DFT results

(11-20)-oriented MgCd4Te5 surface (R3m, no. 160), thickness t = 9.2 Å | SG4 (remark: doubtful: it includes the strain energy of another functional's geometry) | γ_surf 0.25 J/m²
Cd4ZnSe2Te3 (Imm2), (010) surface, 4.4 Å film | optB88-vdW (remark: doubtful: it includes the strain energy of another functional's geometry) | γ_surf 0.36 J/m²
(010)-oriented MgZn3SeTe3 surface (Cm, no. 8), thickness t = 8.5 Å | DFT-LDA (remark: doubtful: it includes the strain energy of another functional's geometry) | γ_surf 0.41 J/m²
(100)-oriented Rb2GeClBr3 surface (Immm, no. 71), thickness t = 5.2 Å | HSE | γ_surf 0.08 J/m²
Rh5Zn4Si (P4/mmm), (101) surface, 8.7 Å film | HISS (remark: doubtful: it includes the strain energy of another functional's geometry) | γ_surf 2.21 J/m²
(100)-oriented Ti2RuSi2 surface (P4/mbm, no. 127), thickness t = 12.3 Å | PET-MAD-S 1.6 (machine-learned potential) | γ_surf 2.50 J/m²
(001)-oriented BaAgSn surface (P213, no. 198), thickness t = 14.5 Å | r²SCAN (remark: doubtful: it includes the strain energy of another functional's geometry) | γ_surf 0.58 J/m²
MnAl2Ge (Cmcm), (001) surface, 7.9 Å film | r²SCAN (remark: doubtful: it includes the strain energy of another functional's geometry) | γ_surf 1.61 J/m²